Ge<sub>4</sub>Se<sub>3</sub>S (P-1, #2), P substitutional on S, atomically ordered alloy, growth limit most favourable to defect formation, phosphorus and sulfur chemical potentials of -0.09 and -0.6 eV, respectively, measured from the elements | r²SCAN+rVV10 with HSE06 band edges + a hydrogenic model with r²SCAN's band mass (remark: not checked against measurements) | defect formation energy ΔH<sub>D</sub>,q (q = 0, E<sub>F</sub> = E<sub>V</sub>) 1.08 eV
boron nitride (BN) (F-43m, #216), Au in an interstitial position, at the chemical-potential limit giving the lowest formation energy, Δμ(Au) = 0 eV (elemental reference) | r²SCAN with HSE06 band edges (remark: a lower state may be missing; an unsure finite-size correction; the guest may have taken a host atom's site; not checked against measurements) | defect formation energy ΔH<sub>D</sub>,q (q = +3, E<sub>F</sub> = E<sub>V</sub>) 16.59 eV | defect formation energy ΔH<sub>D</sub>,q (q = +2, E<sub>F</sub> = E<sub>V</sub>) 16.71 eV
HZO (HfZrO<sub>4</sub>) (P-1, #2), Ce substitutional on Hf, atomically ordered alloy, growth limit most favourable to defect formation, cerium and hafnium chemical potentials of -8.97 and -9.21 eV, respectively, measured from the elements | r²SCAN with HSE06 band edges (remark: not checked against measurements) | defect formation energy ΔH<sub>D</sub>,q (q = 0, E<sub>F</sub> = E<sub>V</sub>) 0.88 eV | defect formation energy ΔH<sub>D</sub>,q (q = -1, E<sub>F</sub> = E<sub>V</sub>) 4.62 eV | ΔH<sub>f</sub> (E<sub>F</sub> = E<sub>VBM</sub> + E<sub>g</sub>/2) 0.88 eV
InAlP<sub>2</sub> (P-4m2, #115), Ni substitutional on Al, under the most favourable growth conditions for the dopant, Δμ_Ni = -0.66 eV and Δμ_Al = -1.19 eV relative to the elemental phases | r²SCAN with HSE06 band edges (remark: not converged with the cell's size; the defect may not keep this charge in a larger cell; not checked against measurements) | defect formation energy ΔH<sub>D</sub>,q (q = +2, E<sub>F</sub> = E<sub>V</sub>) 1.84 eV
BiSbTe3 (P2/m), Sn on Sb's site, an ordered alloy, in the growth that favours it most, with chemical potentials relative to the elements of -0.58 eV for Sn and -0.33 eV for Sb | r²SCAN+rVV10 with HSE06 band edges (remark: an unsure finite-size correction; not checked against measurements) | defect formation energy ΔH<sub>D</sub>,q (q = -1, E<sub>F</sub> = E<sub>V</sub>) 0.22 eV | ΔH<sub>f</sub> (E<sub>F</sub> = E<sub>VBM</sub> + E<sub>g</sub>/2) -0.08 eV
3R-indium monoselenide, Sn substitutional on Se, 3a site, 3-fold coordinated by In, average neighbour distance 2.65 Å, at the chemical potentials giving the lowest formation energy, μ_Sn = -0.15 eV and μ_Se = -1.31 eV referenced to the elements | r²SCAN+rVV10 with HSE06 band edges (remark: not checked against measurements) | defect formation energy ΔH<sub>D</sub>,q (q = +2, E<sub>F</sub> = E<sub>V</sub>) 1.64 eV | defect formation energy ΔH<sub>D</sub>,q (q = +1, E<sub>F</sub> = E<sub>V</sub>) 2.08 eV
MgAl2O4 spinel (Fd-3m), Bi on Mg's site, in the growth that favours it most, with chemical potentials relative to the elements of 0 eV for Bi and -3.96 eV for Mg | r²SCAN with HSE06 band edges (remark: not checked against measurements) | defect formation energy ΔH<sub>D</sub>,q (q = +2, E<sub>F</sub> = E<sub>V</sub>) -2.56 eV | defect formation energy ΔH<sub>D</sub>,q (q = +1, E<sub>F</sub> = E<sub>V</sub>) -0.91 eV | defect formation energy ΔH<sub>D</sub>,q (q = 0, E<sub>F</sub> = E<sub>V</sub>) 4.98 eV | defect formation energy ΔH<sub>D</sub>,q (q = -1, E<sub>F</sub> = E<sub>V</sub>) 11.62 eV | ΔH<sub>f</sub> (E<sub>F</sub> = E<sub>VBM</sub> + E<sub>g</sub>/2) 2.68 eV
InAl<sub>3</sub>P<sub>4</sub> (P-43m, #215), Mn substitutional on Al, atomically ordered alloy, growth limit most favourable to defect formation, manganese and aluminum chemical potentials of -1.01 and -1.28 eV, respectively, measured from the elements | r²SCAN with HSE06 band edges (remark: not checked against measurements) | defect formation energy ΔH<sub>D</sub>,q (q = +2, E<sub>F</sub> = E<sub>V</sub>) 0.99 eV | defect formation energy ΔH<sub>D</sub>,q (q = +1, E<sub>F</sub> = E<sub>V</sub>) 0.68 eV | defect formation energy ΔH<sub>D</sub>,q (q = 0, E<sub>F</sub> = E<sub>V</sub>) 1.13 eV | defect formation energy ΔH<sub>D</sub>,q (q = -1, E<sub>F</sub> = E<sub>V</sub>) 1.97 eV | ΔH<sub>f</sub> (E<sub>F</sub> = E<sub>VBM</sub> + E<sub>g</sub>/2) 0.77 eV
LiNbO3-type lithium tantalate, Bi substitutional on Ta, under the most favourable growth conditions for the dopant, Δμ_Bi = -1.7 eV and Δμ_Ta = -8.51 eV relative to the elemental phases | r²SCAN with HSE06 band edges (remark: not checked against measurements) | defect formation energy ΔH<sub>D</sub>,q (q = 0, E<sub>F</sub> = E<sub>V</sub>) 1.49 eV | defect formation energy ΔH<sub>D</sub>,q (q = -1, E<sub>F</sub> = E<sub>V</sub>) 4.56 eV | defect formation energy ΔH<sub>D</sub>,q (q = -2, E<sub>F</sub> = E<sub>V</sub>) 7.35 eV | ΔH<sub>f</sub> (E<sub>F</sub> = E<sub>VBM</sub> + E<sub>g</sub>/2) 1.49 eV
Ga<sub>3</sub>AlP<sub>4</sub> (P-43m, #215), F substitutional on P, atomically ordered alloy, growth limit most favourable to defect formation, fluorine and phosphorus chemical potentials of -5.02 and -1.05 eV, respectively, measured from the elements | r²SCAN with HSE06 band edges (remark: not checked against measurements) | defect formation energy ΔH<sub>D</sub>,q (q = +2, E<sub>F</sub> = E<sub>V</sub>) 1.05 eV | defect formation energy ΔH<sub>D</sub>,q (q = +1, E<sub>F</sub> = E<sub>V</sub>) 2.17 eV | defect formation energy ΔH<sub>D</sub>,q (q = 0, E<sub>F</sub> = E<sub>V</sub>) 2.95 eV | defect formation energy ΔH<sub>D</sub>,q (q = -1, E<sub>F</sub> = E<sub>V</sub>) 5.14 eV | defect formation energy ΔH<sub>D</sub>,q (q = -2, E<sub>F</sub> = E<sub>V</sub>) 7.16 eV | ΔH<sub>f</sub> (E<sub>F</sub> = E<sub>VBM</sub> + E<sub>g</sub>/2) 2.95 eV
GaAl<sub>3</sub>P<sub>4</sub> (P-43m, #215), As in an interstitial position, ordered compound, μ<sub>i</sub> set to the pure elements | HSE06 (remark: a lower state may be missing; the guest may have taken a host atom's site; not checked against measurements) | defect formation energy ΔH<sub>D</sub>,q (q = +4, E<sub>F</sub> = E<sub>V</sub>) 2.33 eV
β-molybdenum disilicide (P6<sub>2</sub>22, #180), Pd in an interstitial position, at the chemical-potential limit giving the lowest formation energy, Δμ(Pd) = -0.78 eV (elemental reference) | r²SCAN with HSE06 band edges (remark: an unsure finite-size correction; a lower state may be missing; not checked against measurements) | defect formation energy ΔH<sub>D</sub>,q (q = 0, E<sub>F</sub> = E<sub>V</sub>) 5.09 eV | defect formation energy ΔH<sub>D</sub>,q (q = -2, E<sub>F</sub> = E<sub>V</sub>) 6.20 eV | defect formation energy ΔH<sub>D</sub>,q (q = -4, E<sub>F</sub> = E<sub>V</sub>) 7.48 eV | ΔH<sub>f</sub> (E<sub>F</sub> = E<sub>VBM</sub> + E<sub>g</sub>/2) 5.09 eV
MgZn<sub>7</sub>Se<sub>8</sub> (F-43m, #216), Bi substitutional on Se, ordered alloy, 16e site, CN = 4 (Zn), mean bond 2.47 Å, Bi at 0 eV and Se at -1.7 eV relative to their elemental phases, under the growth that favours the defect most | r²SCAN with HSE06 band edges (remark: an unsure finite-size correction; not checked against measurements) | defect formation energy ΔH<sub>D</sub>,q (q = +3, E<sub>F</sub> = E<sub>V</sub>) 0.84 eV
galena (lead sulfide) (Fm-3m, #225), Ru substitutional on Pb, under the most favourable growth conditions for the dopant, Δμ_Ru = 0 eV and Δμ_Pb = -0.23 eV relative to the elemental phases | r²SCAN+rVV10 with HSE06 band edges (remark: not checked against measurements) | defect formation energy ΔH<sub>D</sub>,q (q = -3, E<sub>F</sub> = E<sub>V</sub>) 5.36 eV | defect formation energy ΔH<sub>D</sub>,q (q = -4, E<sub>F</sub> = E<sub>V</sub>) 6.44 eV | ΔH<sub>f</sub> (E<sub>F</sub> = E<sub>VBM</sub> + E<sub>g</sub>/2) 2.27 eV
ZnTe (F-43m), interstitial P, in the growth that favours it most, with chemical potentials relative to the elements of 0 eV for P | r²SCAN+rVV10 with HSE06 band edges (remark: a lower state may be missing; an unsure finite-size correction; not checked against measurements) | defect formation energy ΔH<sub>D</sub>,q (q = +3, E<sub>F</sub> = E<sub>V</sub>) 2.80 eV
Mg<sub>3</sub>CdTe<sub>4</sub> (P-43m, #215), Rh substitutional on Cd, atomically ordered alloy, growth limit most favourable to defect formation, rhodium and cadmium chemical potentials of -0.04 and -0.26 eV, respectively, measured from the elements | r²SCAN+rVV10 with HSE06 band edges (remark: not checked against measurements) | defect formation energy ΔH<sub>D</sub>,q (q = +2, E<sub>F</sub> = E<sub>V</sub>) 1.47 eV | defect formation energy ΔH<sub>D</sub>,q (q = +1, E<sub>F</sub> = E<sub>V</sub>) 1.57 eV | defect formation energy ΔH<sub>D</sub>,q (q = 0, E<sub>F</sub> = E<sub>V</sub>) 2.11 eV | defect formation energy ΔH<sub>D</sub>,q (q = -1, E<sub>F</sub> = E<sub>V</sub>) 4.03 eV | defect formation energy ΔH<sub>D</sub>,q (q = -2, E<sub>F</sub> = E<sub>V</sub>) 7.12 eV | ΔH<sub>f</sub> (E<sub>F</sub> = E<sub>VBM</sub> + E<sub>g</sub>/2) 2.11 eV
zinc-blende ZnS (F-43m), interstitial Mg, in the growth that favours it most, with chemical potentials relative to the elements of -1.39 eV for Mg | r²SCAN with HSE06 band edges (remark: a lower state may be missing; not checked against measurements) | defect formation energy ΔH<sub>D</sub>,q (q = +2, E<sub>F</sub> = E<sub>V</sub>) -1.24 eV | ΔH<sub>f</sub> (E<sub>F</sub> = E<sub>VBM</sub> + E<sub>g</sub>/2) 2.14 eV
bixbyite dysprosium oxide, Ru substitutional on Dy, 8a site, 6-fold coordinated by O, average neighbour distance 2.28 Å, at the chemical potentials giving the lowest formation energy, μ_Ru = 0 eV and μ_Dy = -6.49 eV referenced to the elements | r²SCAN with HSE06 band edges (remark: an unsure finite-size correction; the guest's 4f shell is frozen; not checked against measurements) | defect formation energy ΔH<sub>D</sub>,q (q = +4, E<sub>F</sub> = E<sub>V</sub>) -3.72 eV | defect formation energy ΔH<sub>D</sub>,q (q = -4, E<sub>F</sub> = E<sub>V</sub>) 21.32 eV | defect formation energy ΔH<sub>D</sub>,q (q = -5, E<sub>F</sub> = E<sub>V</sub>) 27.68 eV
ScAl<sub>7</sub>N<sub>8</sub> (Cm, #8), Re substitutional on Al, ordered compound, not a random alloy, Wyckoff site 2a, 4 × N at d<sub>avg</sub> = 1.91 Å, Δμ<sub>i</sub> = 0 for every element i (relative to the pure element) | HSE06 (remark: a hybrid suits this metal reservoir poorly; not checked against measurements) | defect formation energy ΔH<sub>D</sub>,q (q = 0, E<sub>F</sub> = E<sub>V</sub>) 6.39 eV | defect formation energy ΔH<sub>D</sub>,q (q = -1, E<sub>F</sub> = E<sub>V</sub>) 10.36 eV | defect formation energy ΔH<sub>D</sub>,q (q = -2, E<sub>F</sub> = E<sub>V</sub>) 15.02 eV | defect formation energy ΔH<sub>D</sub>,q (q = -3, E<sub>F</sub> = E<sub>V</sub>) 20.21 eV
GaAlSb<sub>2</sub> (P-4m2, #115), K in an interstitial position, ordered alloy, under the most favorable growth conditions for the defect, Δμ_K = -1.03 eV relative to the elemental phase | r²SCAN+rVV10 with HSE06 band edges (remark: a lower state may be missing; not checked against measurements) | defect formation energy ΔH<sub>D</sub>,q (q = +1, E<sub>F</sub> = E<sub>V</sub>) 1.59 eV | ΔH<sub>f</sub> (E<sub>F</sub> = E<sub>VBM</sub> + E<sub>g</sub>/2) 2.13 eV
alpha-SnO (P4/nmm), interstitial Si, in the growth that favours it most, with chemical potentials relative to the elements of -3.29 eV for Si | r²SCAN+rVV10 with HSE06 band edges (remark: an unsure finite-size correction; a lower state may be missing; not checked against measurements) | defect formation energy ΔH<sub>D</sub>,q (q = +2, E<sub>F</sub> = E<sub>V</sub>) 4.40 eV
In4AsP3 (P-43m), I on P's site, an ordered alloy, in the growth that favours it most, with chemical potentials relative to the elements of -1.06 eV for I and -0.7 eV for P | r²SCAN+rVV10 with HSE06 band edges + a hydrogenic model with r²SCAN's band mass (remark: not converged with the cell's size; not checked against measurements) | defect formation energy ΔH<sub>D</sub>,q (q = +1, E<sub>F</sub> = E<sub>V</sub>) 0.84 eV | defect formation energy ΔH<sub>D</sub>,q (q = 0, E<sub>F</sub> = E<sub>V</sub>) 1.98 eV
HfSiO4 (I41/amd), Be on Hf's site, in the growth that favours it most, with chemical potentials relative to the elements of -4.91 eV for Be and -9.45 eV for Hf | r²SCAN with HSE06 band edges + a polaron self-interaction correction (remark: not checked against measurements) | defect formation energy ΔH<sub>D</sub>,q (q = -1, E<sub>F</sub> = E<sub>V</sub>) 7.39 eV
Ga<sub>7</sub>AlAs<sub>8</sub> (F-43m, #216), Re substitutional on Ga, ordered alloy, Wyckoff position 4a, neighbors: 4 As, mean distance 2.46 Å, optimal growth conditions for incorporation on this site, element-referenced chemical potentials Re: 0 eV, Ga: -0.75 eV | r²SCAN with HSE06 band edges (remark: not checked against measurements) | defect formation energy ΔH<sub>D</sub>,q (q = +2, E<sub>F</sub> = E<sub>V</sub>) 2.03 eV | defect formation energy ΔH<sub>D</sub>,q (q = +1, E<sub>F</sub> = E<sub>V</sub>) 2.03 eV | defect formation energy ΔH<sub>D</sub>,q (q = 0, E<sub>F</sub> = E<sub>V</sub>) 2.36 eV | defect formation energy ΔH<sub>D</sub>,q (q = -1, E<sub>F</sub> = E<sub>V</sub>) 3.86 eV | ΔH<sub>f</sub> (E<sub>F</sub> = E<sub>VBM</sub> + E<sub>g</sub>/2) 2.36 eV
cristobalite-like germanium diselenide (I-42d, #122), Ir substitutional on Ge, under the most favourable growth conditions for the dopant, Δμ_Ir = -1.35 eV and Δμ_Ge = -0.9 eV relative to the elemental phases | r²SCAN+rVV10 with HSE06 band edges (remark: not checked against measurements) | defect formation energy ΔH<sub>D</sub>,q (q = +2, E<sub>F</sub> = E<sub>V</sub>) 1.71 eV | defect formation energy ΔH<sub>D</sub>,q (q = +1, E<sub>F</sub> = E<sub>V</sub>) 1.67 eV | defect formation energy ΔH<sub>D</sub>,q (q = 0, E<sub>F</sub> = E<sub>V</sub>) 2.38 eV | defect formation energy ΔH<sub>D</sub>,q (q = -1, E<sub>F</sub> = E<sub>V</sub>) 3.62 eV | defect formation energy ΔH<sub>D</sub>,q (q = -2, E<sub>F</sub> = E<sub>V</sub>) 5.45 eV | defect formation energy ΔH<sub>D</sub>,q (q = -3, E<sub>F</sub> = E<sub>V</sub>) 7.43 eV
MgZnO<sub>2</sub> (Pmc2<sub>1</sub>, #26), Cl substitutional on O, ordered alloy, lattice site 2a, coordination shell Mg ×2, Zn ×2 at avg. 1.98 Å, best-case growth for forming this defect, Δμ(Cl) = -2.07 eV, Δμ(O) = -3.28 eV w.r.t. the pure elements | r²SCAN with HSE06 band edges (remark: the host itself is unstable; the chemical potentials are unsure; not converged with the cell's size; not checked against measurements) | defect formation energy ΔH<sub>D</sub>,q (q = +1, E<sub>F</sub> = E<sub>V</sub>) -2.04 eV | ΔH<sub>f</sub> (E<sub>F</sub> = E<sub>VBM</sub> + E<sub>g</sub>/2) -0.11 eV
luzonite Ga<sub>3</sub>AlAs<sub>4</sub> (P-43m, #215), Mn substitutional on Ga, atomically ordered alloy, growth limit most favourable to defect formation, manganese and gallium chemical potentials of -1.03 and -0.9 eV, respectively, measured from the elements | r²SCAN with HSE06 band edges (remark: not checked against measurements) | defect formation energy ΔH<sub>D</sub>,q (q = -1, E<sub>F</sub> = E<sub>V</sub>) 1.43 eV | ΔH<sub>f</sub> (E<sub>F</sub> = E<sub>VBM</sub> + E<sub>g</sub>/2) 0.59 eV
2H-molybdenum diselenide, Sr substitutional on Mo, under the most favourable growth conditions for the dopant, Δμ_Sr = -4.74 eV and Δμ_Mo = -2.27 eV relative to the elemental phases | r²SCAN+rVV10 with HSE06 band edges (remark: not converged with the cell's size; not checked against measurements) | defect formation energy ΔH<sub>D</sub>,q (q = -1, E<sub>F</sub> = E<sub>V</sub>) 5.75 eV | ΔH<sub>f</sub> (E<sub>F</sub> = E<sub>VBM</sub> + E<sub>g</sub>/2) 5.06 eV
gallium antimonide-I, vanadium substitutional on Ga, under the most favourable growth conditions for the dopant, Δμ_V = -0.36 eV and Δμ_Ga = -0.29 eV relative to the elemental phases | r²SCAN+rVV10 with HSE06 band edges (remark: an unsure finite-size correction; the defect may not keep this charge in a larger cell; not checked against measurements) | defect formation energy ΔH<sub>D</sub>,q (q = -2, E<sub>F</sub> = E<sub>V</sub>) 3.49 eV
zircon (ZrSiO<sub>4</sub>), Ir substitutional on Si, atoms exchanged with reservoirs of the pure elements | HSE06 (remark: an unsure finite-size correction; a hybrid suits this metal reservoir poorly; not checked against measurements) | defect formation energy ΔH<sub>D</sub>,q (q = -5, E<sub>F</sub> = E<sub>V</sub>) 34.65 eV
InAl<sub>7</sub>N<sub>8</sub> (Cm, #8), Li substitutional on In, ordered alloy, Δμ_Li = -0.84 eV and Δμ_In = 0 eV relative to the elemental phases | r²SCAN with HSE06 band edges (remark: an unsure finite-size correction; not checked against measurements) | defect formation energy ΔH<sub>D</sub>,q (q = -2, E<sub>F</sub> = E<sub>V</sub>) 6.52 eV | ΔH<sub>f</sub> (E<sub>F</sub> = E<sub>VBM</sub> + E<sub>g</sub>/2) 1.99 eV
Al7BN8 (Cm), Ni on Al's site, an ordered alloy, on the 4b site with 4 N neighbours at a mean 1.90 Å, in the growth that favours it most, with chemical potentials relative to the elements of 0 eV for Ni and -2.23 eV for Al | r²SCAN with HSE06 band edges (remark: the host itself is unstable; the chemical potentials are unsure; not checked against measurements) | defect formation energy ΔH<sub>D</sub>,q (q = +2, E<sub>F</sub> = E<sub>V</sub>) 0.60 eV | defect formation energy ΔH<sub>D</sub>,q (q = +1, E<sub>F</sub> = E<sub>V</sub>) 1.67 eV | defect formation energy ΔH<sub>D</sub>,q (q = 0, E<sub>F</sub> = E<sub>V</sub>) 2.50 eV | defect formation energy ΔH<sub>D</sub>,q (q = -1, E<sub>F</sub> = E<sub>V</sub>) 4.80 eV | defect formation energy ΔH<sub>D</sub>,q (q = -2, E<sub>F</sub> = E<sub>V</sub>) 8.76 eV | ΔH<sub>f</sub> (E<sub>F</sub> = E<sub>VBM</sub> + E<sub>g</sub>/2) 2.25 eV